crystal; space group; case; method; remark; result
Cu3Ni; P-6m2; (11-20)-oriented surface, 7.5 Å thick layer; PBEsol; -; magnetic moment 0.09 Bohr magnetons per atom
thortveitite-type scandium digermanate; C2/m; Ir atom occupying a Ge lattice site, 1/6 substitution; PBEsol; -; "total magnetic moment per cell 1 μ_B; maximum site-projected spin moment 0.426 μ_B"
AlIrMgRh; F-43m; neutral Al-site vacancy, 32-atom supercell; HSE12s; -; electronic DOS in a window of about ±0.4 eV centered on the Fermi energy 0.293 states/eV per atom
Ag5P2Se8Sn; P1; distant pair; PBEsol; doubtful: the reference from which the result counts may be unsound; binding energy E_b of the defect pair (negative for attraction) -0.313 eV